Computed values

Boltzmann equation in r2SCAN+U gives WSi2O6 (C2/c) an off-diagonal share of the phonon thermal conductivity at 300 K (Hubbard-corrected r2SCAN) of 7 % and a mean relative phonon linewidth at 300 K (r2SCAN+U) of 1.8 %. Boltzmann equation in r2SCAN+U gives erbium nickelate (ErNiO3) (#14) an off-diagonal share of the phonon thermal conductivity at 300 K (Hubbard-corrected r2SCAN) of 7 %, a ratio of maximum to minimum directional lattice thermal conductivity at 300 K from the Boltzmann transport equation with r2SCAN+U of 1.15 and a mean relative phonon linewidth at 300 K (r2SCAN+U) of 1.7 %. Boltzmann equation in r2SCAN+U predicts that Cs5Tl3Ni8Cr12O48 (#146) has an off-diagonal share of the phonon thermal conductivity at 300 K (Hubbard-corrected r2SCAN) of 74 % and a mean relative phonon linewidth at 300 K (r2SCAN+U) of 6.1 %. Boltzmann equation in r2SCAN+U predicts that Ni-diopside (CaNiSi2O6) has an off-diagonal share of the phonon thermal conductivity at 300 K (Hubbard-corrected r2SCAN) of 7 % and a mean relative phonon linewidth at 300 K (r2SCAN+U) of 1.3 %.